ordered Hg0.25Zn0.75Te (space group Pm), neutral Zn monovacancy (V_Zn) (site 2 of 3), 32-atom cell by r²SCAN -> mean outward NN displacement Δr around the defect -0.109 Å, maximum host-atom displacement Δr_max 0.159 Å
CuCrO2 (cuprous chromite) (space group Cmcm), neutral Cu monovacancy (V_Cu), 32-atom cell by GGA-PBEsol -> mean outward NN displacement Δr around the defect 0.062 Å, maximum host-atom displacement Δr_max 0.065 Å
AuAg15In4 (space group P4/mmm), neutral Au-on-In antisite (site 1 of 2), 40-atom cell by r²SCAN -> mean outward NN displacement Δr around the defect -0.021 Å, maximum host-atom displacement Δr_max 0.044 Å
LiCNS (space group Pnma), neutral S monovacancy (V_S), 32-atom cell by r²SCAN -> mean outward NN displacement Δr around the defect -0.066 Å, maximum host-atom displacement Δr_max 0.175 Å
ordered Si3.5Ge1.5C2 (space group P1), neutral Si monovacancy (V_Si) (site 6 of 7), 28-atom cell by r²SCAN (remark: doubtful: the cell, or its vacuum, may be too small for this result) -> mean outward NN displacement Δr around the defect 0.595 Å, maximum host-atom displacement Δr_max 0.928 Å
Pt4Mo5 (space group I4/mmm), neutral Pt monovacancy (V_Pt), 27-atom cell by r²SCAN -> mean outward NN displacement Δr around the defect -0.014 Å, maximum host-atom displacement Δr_max 0.104 Å
Sr3Sc2Cu2O5Se2 (space group I4/mmm), neutral O vacancy (4-fold site), 28-atom cell by r²SCAN -> mean outward NN displacement Δr around the defect 0.060 Å, maximum host-atom displacement Δr_max 0.262 Å
ordered Mg0.375Cd0.25Zn0.375O (space group Pm), neutral Mg monovacancy (V_Mg) (site 3 of 3), 32-atom cell by r²SCAN -> mean outward NN displacement Δr around the defect 0.209 Å, maximum host-atom displacement Δr_max 0.301 Å